Computed values

| compound | space group | system | functional | remark | result |
|---|---|---|---|---|---|
| α-TiAu | - | Zr dopant on an Au site (Zr_{Au}), 1 in 16 | hybrid DFT (HSE06) | - | density of electronic states g(E) within roughly 0.4 eV on either side of the Fermi level 0.459 states/eV per atom |
| PbTe3 | P4/nmm, tetragonal | P dopant on a Te site (P_{Te}) (next to 6 Te), 1 in 24 | DFT (LDA) | doubtful | density of electronic states g(E) within roughly 0.4 eV on either side of the Fermi level 0.429 states/eV per atom |
| Sc3Pt2Au | P4/mmm, tetragonal | neutral Pt on the Au site (Pt_{Au}), 24-atom cell | r2SCAN+SOC | - | density of electronic states g(E) within roughly 0.4 eV on either side of the Fermi level 0.555 states/eV per atom |
| FePd5Sb | P4/mmm, tetragonal | Os dopant on a Fe site (Os_{Fe}), 1 in 4 | DFT-PBEsol | - | density of electronic states g(E) within roughly 0.4 eV on either side of the Fermi level 0.676 states/eV per atom; spin polarisation of the electronic states near the Fermi level -13.51 %; maximum local spin moment 3.418 μB |